compound  system  method  remark  result
tricarbonyl(1,3-cyclohexadiene)ruthenium adsorbed on Si(100)-(2×1), with one H on each dimer atom  molecularly adsorbed at 0.85 per nm²  r2SCAN+rVV10  -  net Bader charge of the adsorbate -0.03 e; VL shift upon adsorption -0.27 eV
acetic acid adsorbed on bare CoSi2(111), ending in a Si-Co-Si trilayer  molecularly adsorbed at 0.91 per nm²  r2SCAN+rVV10  at best metastable, as a reacted form is lower in r2SCAN+rVV10  net Bader charge of the adsorbate -0.17 e; work function shift upon adsorption -1.31 eV
Ir(111) with adsorbed CH₃CHCHC  -  rev-vdW-DF2  -  net Bader charge of the adsorbate -0.37 e; Δφ on adsorption at 1.03 nm² per adsorbate -0.63 eV; highest harmonic vibrational frequency of the adsorbate 3013 1/cm
NH3 adsorbed on Ru(10-15) precovered with 5.9 C2H5 per nm²  1.35 nm² cell  rev-vdW-DF2  the layer has a lower arrangement that the search missed; the search may have missed a lower arrangement of the layer  net Bader charge of the adsorbate 0.12 e; adsorbate-induced work function change -0.27 eV; highest harmonic vibrational frequency of the adsorbate 3446 1/cm
B-precovered Mo(110) (23.2 B per nm²) with adsorbed BH₃  periodic surface cell of 1.12 square nanometres  rev-vdW-DF2  -  net Bader charge of the adsorbate -0.23 e; adsorbate-induced work function change -0.02 eV; highest harmonic vibrational frequency of the adsorbate 2569 1/cm
Mo((CH3)3CN)(N(CH3)2)2 adsorbed on Si-terminated hexagonal MoSi2(10-11)  -  rev-vdW-DF2  -  net Bader charge of the adsorbate -1.02 e; Δφ on adsorption at 1.78 nm² per adsorbate -1.14 eV; highest harmonic vibrational frequency of the adsorbate 3072 1/cm
pyrrole adsorbed on W(110), with half a layer of O in threefold hollows (2×1)  molecularly adsorbed at 0.88 per nm²  r2SCAN+rVV10  -  net Bader charge of the adsorbate 0.18 e; work function shift upon adsorption -0.84 eV
NH2 adsorbed on bare α-MoO3(010)  coverage 0.77 per nm², intact  r2SCAN+rVV10  -  net Bader charge of the adsorbate 0.37 e; VL shift upon adsorption -0.67 eV; absolute net spin population of the adsorbate from Hirshfeld analysis 0.00 μB
PH₃/Ge(100)-(2×1) with OH and H on opposite ends of each dimer and every OH on the same side of the row  molecularly adsorbed at 0.78 per nm²  r2SCAN+rVV10  -  net Bader charge of the adsorbate 0.04 e; VL shift upon adsorption -0.18 eV
Hf(N(CH3)2)3(NH3) adsorbed on Hf/N-terminated HfN(100)  -  rev-vdW-DF2  the program warned about an electronic state  net Bader charge of the adsorbate -0.51 e; Δφ on adsorption at 1.54 nm² per adsorbate -0.80 eV; highest harmonic vibrational frequency of the adsorbate 3414 1/cm
RuO₄ adsorbed on α-cristobalite SiO₂(101) with 4.9 × 10¹⁴ single silanols per cm²  molecularly adsorbed at 0.61 per nm²  r2SCAN+rVV10  -  net Bader charge of the adsorbate -0.02 e; VL shift upon adsorption -0.07 eV
Rh(111) with adsorbed CH₃CNC  -  rev-vdW-DF2  -  net Bader charge of the adsorbate -0.35 e; Δφ on adsorption at 1.01 nm² per adsorbate -0.30 eV; highest harmonic vibrational frequency of the adsorbate 3020 1/cm
SnCl₂ on hydroxylated α-Al₂O₃(0001) with 15.3 bridging OH per nm²  molecularly adsorbed at 0.73 per nm²  r2SCAN+rVV10  -  net Bader charge of the adsorbate -0.07 e; VL shift upon adsorption 1.24 eV
atomic Cl adsorbed on the clean TiN(100) surface  0.86/nm² coverage  r2SCAN+rVV10  -  net Bader charge of the adsorbate -0.71 e; work function shift upon adsorption 0.93 eV; absolute net spin population of the adsorbate from Hirshfeld analysis 0.00 μB
SiH3(NMe2) adsorbed on bare Cu(100)  molecularly adsorbed at 0.99 per nm²  r2SCAN+rVV10  -  net Bader charge of the adsorbate -0.24 e; work function shift upon adsorption -0.62 eV
CH₂F₂ adsorbed on hydroxylated monoclinic HfO₂(1̄11) with 2.3 × 10¹⁴ terminal and 2.3 × 10¹⁴ bridging OH per cm²  molecularly adsorbed at 0.76 per nm²  r2SCAN+rVV10  -  net Bader charge of the adsorbate -0.01 e; VL shift upon adsorption -0.19 eV
CO/θ-CuAl₂(001) (Al termination, O precoverage 10.9 nm⁻²)  periodic surface cell of 1.46 square nanometres  rev-vdW-DF2  the surface itself rearranges; the layer rearranges into a higher form than its reference, and a lower one may exist; an adsorbed state may be short-lived; the layer has a lower arrangement that the search missed; may include a further rebuilding of the surface  net Bader charge of the adsorbate -2.26 e; adsorbate-induced work function change -0.09 eV; highest harmonic vibrational frequency of the adsorbate 994 1/cm
Co(0001) with adsorbed CH₃N(C)CH  -  rev-vdW-DF2  -  net Bader charge of the adsorbate -0.73 e; Δφ on adsorption at 0.85 nm² per adsorbate -1.04 eV; highest harmonic vibrational frequency of the adsorbate 3049 1/cm
N2H4 adsorbed on chlorinated rutile TiO2(110), with 2.6 terminal Cl and 2.6 bridging Cl per nm²  coverage 0.87 per nm², intact  r2SCAN+rVV10  -  net Bader charge of the adsorbate 0.17 e; VL shift upon adsorption -0.65 eV
Mo(OH)Cl₄ adsorbed on the Mo/N-terminated (001) surface of β-Mo₂N  -  rev-vdW-DF2  -  net Bader charge of the adsorbate -1.35 e; Δφ on adsorption at 1.08 nm² per adsorbate 1.20 eV; highest harmonic vibrational frequency of the adsorbate 3616 1/cm
TiCp adsorbed on Si-terminated C54-TiSi2(111)  -  rev-vdW-DF2  -  net Bader charge of the adsorbate 0.81 e; Δφ on adsorption at 1.36 nm² per adsorbate -0.35 eV; highest harmonic vibrational frequency of the adsorbate 3157 1/cm
adsorbed OH on rutile SnO₂(110) after fluorination to 4.7 terminal plus 4.7 bridging F per nm²  molecularly adsorbed at 0.78 per nm²  r2SCAN+rVV10  -  net Bader charge of the adsorbate 0.05 e; VL shift upon adsorption -0.26 eV; absolute net spin population of the adsorbate from Hirshfeld analysis 0.93 μB
AlH3(N(CH3)3) adsorbed on Al/Ni-terminated NiAl(110) precovered with 4.3 CO per nm²  periodic surface cell of 0.94 square nanometres  rev-vdW-DF2  -  net Bader charge of the adsorbate 0.42 e; adsorbate-induced work function change -1.49 eV; highest harmonic vibrational frequency of the adsorbate 3056 1/cm